Q: What does LAK give for Ti5Ge2Si3 (P2/m) (at 1.5 GPa) (remark: doubtful)?
A: The density of states within about 0.2 eV of the Fermi level is 0.467 states/eV per atom.

Q: What does r²SCAN give for Ti₆Y₂N (P-3m1)?
A: The density of states within about 0.2 eV of the Fermi level is 1.018 states/eV per atom.

Task: estimate the r²SCAN result for Ba₂CuOsO₆ (I4/m) (-4.5% (001) biaxial strain, out-of-plane dimension fixed).
Answer: density of states within about 0.2 eV of the Fermi level 0.566 states/eV per atom, spin polarisation near the Fermi level 62.74 % and largest spin moment on one atom 1.060 μB

Task: estimate the r²SCAN result for TiRh4In3 (I4/mmm).
Answer: density of states within about 0.2 eV of the Fermi level 0.427 states/eV per atom

Q: What does OFR2 give for 1T-PtTe₂?
A: The density of states within about 0.2 eV of the Fermi level is 0.420 states/eV per atom and the mean Fermi velocity is 5.158 10⁵ m/s.

Q: What does GGA-PBEsol give for TiWAlC (P-6m2)?
A: The density of states within about 0.2 eV of the Fermi level is 0.534 states/eV per atom.

Task: estimate the SCAN+rVV10 result for MoAs₂ (C2/m) ((001) plane strained biaxially by +3.6%).
Answer: density of states within about 0.2 eV of the Fermi level 0.445 states/eV per atom

Q: What does HSE give for As₂Sb₂Se₃Te₃ (Pm)?
A: The density of states within about 0.2 eV of the Fermi level is 0.058 states/eV per atom.

Task: estimate the LDA result for Ti₂Mo₂CN (Imm2).
Answer: density of states within about 0.2 eV of the Fermi level 0.820 states/eV per atom

Task: estimate the GGA-PBEsol result for Cs₂NbI₆ (Fm-3m) ((110) plane strained biaxially by -2.4%) (remark: doubtful: a missing or small moment may come from starting with too little spin, or none).
Answer: density of states within about 0.2 eV of the Fermi level 0.922 states/eV per atom

Task: estimate the GGA-PBEsol result for TiMnCo₄ (F-43m) ((001) plane strained biaxially by +1.5%).
Answer: density of states within about 0.2 eV of the Fermi level 1.117 states/eV per atom, spin polarisation near the Fermi level -47.45 %, largest spin moment on one atom 3.353 μB, magnetocrystalline anisotropy (positive for an easy axis) 0.027 meV/atom, magnetocrystalline anisotropy per volume (positive for an easy axis) 0.369 MJ/m³ and orbital moment of the most magnetic element 0.025 μB

Task: estimate the HSEsol result for SrCuPb (P6₃/mmc) (with the lattice vectors of SrCuGe).
Answer: density of states within about 0.2 eV of the Fermi level 0.332 states/eV per atom

Q: What does HSEsol give for MnPd2Ag (P4/mmm) (at 16 GPa)?
A: The density of states within about 0.2 eV of the Fermi level is 0.201 states/eV per atom, the spin polarisation near the Fermi level is -3.59 % and the largest spin moment on one atom is 4.394 μB.

Q: What does GGA-PBEsol give for Fe₇Ni₂ (P-3m1) ((0001) plane strained biaxially by +1.2%)?
A: The density of states within about 0.2 eV of the Fermi level is 1.124 states/eV per atom, the spin polarisation near the Fermi level is -67.39 %, the largest spin moment on one atom is 2.630 μB, the magnetocrystalline anisotropy (positive for an easy axis) is -0.022 meV/atom, the magnetocrystalline anisotropy per volume (positive for an easy axis) is -0.313 MJ/m³ and the orbital moment of the most magnetic element is 0.047 μB.

Task: estimate the r²SCAN result for TiNbRu₂Co₂ (Imm2).
Answer: density of states within about 0.2 eV of the Fermi level 1.173 states/eV per atom

Task: estimate the vdW-DF3-opt1 result for Tl₂WBr₆ (Fm-3m) ((111) plane strained biaxially by -1%).
Answer: density of states within about 0.2 eV of the Fermi level 0.983 states/eV per atom, energy relative to the unstrained cell 0.911 meV/atom and mean in-plane stress, positive in tension -0.547 GPa